Task: estimate the optB88-vdW//rev-vdW-DF2 result for loss of one H atom from adsorbed CH2N to the surface, forming HCN* and H*, on Al-terminated RuAl(100) (remark: the same calculation in rev-vdW-DF2 missed its lab check).
Answer: forward barrier E_a,fwd, referenced to the adsorbed reactant 1.83 eV

Task: estimate the optB88-vdW//rev-vdW-DF2 result for the surface reaction CH2CHCHCH_ads → CH2CHCHC_ads + H_ads on single-crystal Rh(111) (remark: the same calculation in rev-vdW-DF2 missed its lab check).
Answer: forward barrier E_a,fwd, referenced to the adsorbed reactant 0.47 eV

Q: What does r²SCAN+rVV10//rev-vdW-DF2 give for the reaction RuCp(CO)2* → Ru(CO)2* + (Cp)* on Ru(10-15) (remark: the same calculation in rev-vdW-DF2 missed its lab check)?
A: The forward barrier E_a,fwd, referenced to the adsorbed reactant is 0.38 eV.

Task: estimate the rev-vdW-DF2 result for the reaction CH2NH2* → CHNH2* + H* on Mo(321) (remark: this method missed its lab check).
Answer: forward barrier E_a,fwd, referenced to the adsorbed reactant 0.75 eV

Q: What does rev-vdW-DF2 give for the surface reaction CHNH2_ads → CNH2_ads + H_ads on single-crystal Cu(111) (remark: this method missed its lab check)?
A: The forward barrier E_a,fwd, referenced to the adsorbed reactant is 0.81 eV.

Q: What does optB88-vdW//rev-vdW-DF2 give for the reaction Ti(CH3CH(CH3)O)4* → Ti(CH3CH(CH3)O)3(CH3C(CH3)O)* + H* on N/Ti-terminated TiN(100) (remark: the same calculation in rev-vdW-DF2 missed its lab check; the barrier may be too low, as DFT didn't follow the whole path)?
A: The forward barrier E_a,fwd, referenced to the adsorbed reactant is 1.80 eV and the apparent activation barrier, referenced to the gas-phase reactant is -2.57 eV.

Task: estimate the rev-vdW-DF2 result for the dissociation of adsorbed AlF into adsorbed Al and F on Ir(111) (remark: this method missed its lab check).
Answer: forward barrier E_a,fwd, referenced to the adsorbed reactant 2.52 eV and apparent activation barrier, referenced to the gas-phase reactant -0.88 eV

Q: What does rev-vdW-DF2 give for CH3C(CH)N(ads) → CH2C(CH)N(ads) + H(ads) on hexagonal MoSi2(10-11) (Si termination) (remark: this method missed its lab check)?
A: The forward barrier E_a,fwd, referenced to the adsorbed reactant is 0.97 eV.

Q: What does r²SCAN+rVV10//rev-vdW-DF2 give for the reaction TaCp(CO)* → Ta(Cp)* + CO* on N-terminated ε-TaN(10-11) (remark: the same calculation in rev-vdW-DF2 missed its lab check; an earlier saddle may be higher)?
A: The forward barrier E_a,fwd, referenced to the adsorbed reactant is 1.56 eV.

Q: What does rev-vdW-DF2 give for the reaction NH2* → NH* + H* on W(110) (remark: this method missed its lab check)?
A: The forward barrier E_a,fwd, referenced to the adsorbed reactant is 0.58 eV.

Task: estimate the RPBE//rev-vdW-DF2 result for loss of one H atom from adsorbed C2H5 to the surface, forming CH3CH* and H*, on Si-terminated NbSi2(10-12).
Answer: forward barrier E_a,fwd, referenced to the adsorbed reactant 0.86 eV

Q: What does rev-vdW-DF2 give for the reaction SiF2CH3* → SiFCH3* + F* on Si-terminated TaSi2(10-12) (remark: this method missed its lab check; the saddle has no imaginary mode on a rigid slab; the top lies below the separated reactants or products)?
A: The forward barrier E_a,fwd, referenced to the adsorbed reactant is 0.13 eV.

Task: estimate the rev-vdW-DF2 result for the reaction Ni(Cp)* → Ni* + (Cp)* on Al/Ni-terminated NiAl(110) precovered with 12.8 Al per nm² (surface cell area 0.94 nm²) (remark: this method missed its lab check on clean surfaces' barriers; the barrier may be too high, as the path starts above the reactants' lowest state; the saddle is mainly another motion than the bond's breaking).
Answer: forward barrier E_a,fwd, referenced to the adsorbed reactant 0.99 eV

Q: What does rev-vdW-DF2 give for the reaction TiCpCl* → Ti(Cp)* + Cl* on Al-terminated Al3Ti(110) (remark: this method missed its lab check)?
A: The forward barrier E_a,fwd, referenced to the adsorbed reactant is 0.38 eV.

Task: estimate the rev-vdW-DF2 result for the reaction CH3N(C)CH2CN(CH3)CH3* → CH3N(C)CH2CN(CH2)CH3* + H* on Ni(111) (remark: this method missed its lab check).
Answer: forward barrier E_a,fwd, referenced to the adsorbed reactant 0.81 eV

Q: What does r²SCAN+rVV10//rev-vdW-DF2 give for the decomposition of MoONCl* to MoOCl* + N* on the Mo/N-terminated (001) surface of β-Mo2N (remark: the same calculation in rev-vdW-DF2 missed its lab check)?
A: The forward barrier E_a,fwd, referenced to the adsorbed reactant is 1.25 eV.